We ran r²SCAN on an N vacancy with added H near the SiO2/GaN(1-100) interface (0.5 Å deep in GaN, measured from interface 1) (remark: one site in one model; one charge is only metastable; the passivant doesn't stay bonded at the defect; includes a wider rearrangement of the stack; the same calculation in HSE06 missed its lab check) and found that its transition level above valence band of GaN (-1/-2) is 2.98 eV. We ran HISS on C on Ga's site with added H near the interface of Al2O3 on GaN(0001) (3.3 Å into the GaN from interface 1, the Ga face, (0001), of GaN against Al2O3) (remark: one site in one model; the passivant doesn't stay bonded at the defect; includes a wider rearrangement of the stack; involves a charge at which the stack's own anions bond to each other; the same calculation in HSE06 missed its lab check) and found that its transition level above valence band of GaN (+4/+2) is 1.21 eV. When V_Ga near the interface of pseudomorphic Al0.5Ga0.5N on GaN(0001) (4.1 Å deep on the Al0.5Ga0.5N side of interface 1 with Ga-polar (0001) GaN, 4 N neighbours) is calculated with r²SCAN (remark: one site in one model; a metastable level in HSE06; the defect moves or rebonds away from this site; the same calculation in HSE06 missed its lab check), the transition level above valence band of GaN (+3/+2) is 0.40 eV. We ran r²SCAN on H_i near the Si3N4/GaN interface, both polar faces of GaN (a-Si3N4 on Ga-face GaN(0001), interface 1, 2.7 Å into the a-Si3N4, 1 N neighbours for q = +2, 1 Si for q = -1) (remark: one site in one model; one charge is only metastable; the defect moves or rebonds away from this site; the H stays a proton, with its electrons on the stack's own atoms; the same calculation in HSE06 missed its lab check) and found that its transition level above valence band of GaN (+1/0) is 2.68 eV. When V_Ga near the interface of pseudomorphic Al0.25Ga0.75N on GaN(0001) (1.6 Å deep on the Al0.25Ga0.75N side of interface 1 with Ga-polar (0001) GaN, 4 N neighbours) is calculated with HISS (remark: one site in one model; the same calculation in HSE06 missed its lab check), the transition level above valence band of GaN (0/-1) is 1.66 eV, the transition level above valence band of GaN (-1/-2) is 2.17 eV and the transition level above valence band of GaN (-2/-3) is 2.72 eV. We ran TASK on O_i near the HfO2/GaN(0001) interface (0.3 Å into the GaN from interface 1, the Ga face, (0001), of GaN against HfO2, bonded to 1 Ga + 1 N at charge 0, bonded to 1 Ga + 2 Hf at charge -2) (remark: one site in one model; a metastable level in HSE06; the defect moves or rebonds away from this site; its depth differs with its charge; the same calculation in HSE06 missed its lab check) and found that its transition level above valence band of GaN (0/-1) is 1.15 eV and its transition level above valence band of GaN (-1/-2) is 0.03 eV. When oxygen vacancy near the Al2SiO5/GaN(0001) interface (4.8 Å deep in a-Al2SiO5 on N-face GaN (000-1), interface 2, 3 Al neighbours) is calculated with HSE (remark: one site in one model; one charge is only metastable; includes a wider rearrangement of the stack; not converged with the cell's size; a lower structure may be missing; this method missed its lab check), the transition level above valence band of GaN (+2/+1) is 5.13 eV, the transition level below conduction band of GaN (+2/+1) is -1.92 eV, the transition level above valence band of amorphous Al2SiO5 (+2/+1) is 6.01 eV and the transition level below conduction band of amorphous Al2SiO5 (+2/+1) is -0.29 eV.